crystal & case & functional & remark & O 1s core-level binding energy (CLBE, from the surface's pre-adsorption vacuum level, aligned to one measured peak) [eV] & E$_{B}$(O 1s) − E$_{B}$(substrate O 1s) [eV] \\
\hline
amorphous HfO$_{2}$ with 6.7 OH groups/nm² & surface O atom (bonded to H and Hf, and to In of the adsorbate; 2.1 Å below the adsorbate-free surface's top heavy atom; one of 2 alike) beside intact adsorbed InCl3, adsorption density 0.84 nm⁻² & HSE06 ΔSCF on r2SCAN+rVV10 geometries & its lab check passed, but had no case like this; one small patch, and a learned potential made the glass & 536.20 & 1.85 \\